DFT results

| Compound | System | Theory | Remark | Share of sites whose stable charge is -1 [%] | Share of sites whose stable charge is +1 [%] |
|---|---|---|---|---|---|
| hydrogen interstitial (H_i) in a-In-Ga-Zn-O with In:Ga:Zn = 1:3:2 | 32 electron-trapping sites sampled, Fermi level at the CBM | DD-PBE0 | a learned potential made the glass | 66 | 34 |